First-principles data

Rb$_2$S$_5$ (rubidium sulfide) in P2$_1$2$_1$2$_1$ by r2SCAN+rVV10 -> formation energy -0.74 eV/atom
Mg-Cu-Al compound MgCu$_2$Al in P6$_3$/mmc by DFT (r2SCAN) -> mean Bader basin volume (Mg) 5.8 Å³, mean Bader basin volume (Cu) 20.9 Å³, mean Bader basin volume (Al) 11.2 Å³
Tl$_2$Pu$_2$Cl$_7$ (thallium plutonium chloride) in Cmmm by r2SCAN+U -> formation energy -1.99 eV/atom
Gd$_2$GaGe (gadolinium gallium germanide) in Amm2, 155Gd Mössbauer resonance by DFT (r2SCAN) -> mean isomer shift against a source in SmPd3 0.46 mm/s
Y4Mg3Ni2 in P2/m by DFT (r2SCAN) -> reflectance (450 nm) 50 %, reflectance (550 nm) 53 %, reflectance (633 nm) 57 %, reflectance (650 nm) 57 %
KLiPO$_3$F·H$_2$O in P2$_1$/c by r2SCAN shifted to the HSE06 gap -> refractive index at long wavelengths 1.48, electronic permittivity 2.19, refractive index at 589 nm 1.49, birefringence at long wavelengths 0.013, birefringence at 589 nm 0.014, Abbe number 87
CsCeIn$_2$Br$_6$ (cesium cerium indium bromide) in R3 by r2SCAN+U -> nearest neighbours (Ce–Br) 2.91 Å, nearest neighbours (In–Br) 3.23 Å, nearest neighbours (Cs–Br) 3.56 Å
PuCuPO in P4/nmm by DFT (r2SCAN) -> volume 14.9 Å³/atom
V-Fe-Zn compound V$_4$Fe$_5$Zn in P4/mmm by DFT (r2SCAN) -> net magnetic moment 0.00 μB/atom
La-Sc-In compound LaScIn$_2$ in Fm-3m by DFT (r2SCAN) -> nearest neighbours (La–In) 3.26 Å, nearest neighbours (Sc–In) 3.26 Å
Y-Ni-Ga-Al compound Y$_2$Ni$_4$Ga$_3$Al in P-4m2 by DFT (r2SCAN) -> resistivity times mean free path along worst axis 18.5 ×10⁻¹⁶ Ω m²
AlV4Te8 in F-43m by r2SCAN+rVV10 -> net spin moment (with spin-orbit coupling) 7.11 μB per formula unit
BaLa3In4 in Pmma by DFT (r2SCAN) -> formation energy -0.58 eV/atom
K$_2$SnS$_4$ (potassium tin sulfide) in C2/m by r2SCAN+rVV10 -> mean electron effective mass 0.84 m_e
Rb$_2$USCl$_5$ in I4mm by r2SCAN+U -> band centre from the valence band top (filled shells, S 3p) -0.31 eV, electrons per atom (filled shells, Cl 3p) 5.4, band centre from the valence band top (filled shells, Cl 3p) -2.31 eV
Sc3Au3Sb4 in I-43d by DFT (r2SCAN) -> energy above hull 47 meV/atom, cohesive energy 3.94 eV/atom, density 9.01 g/cm³, formation energy with spin-orbit coupling -0.702 eV/atom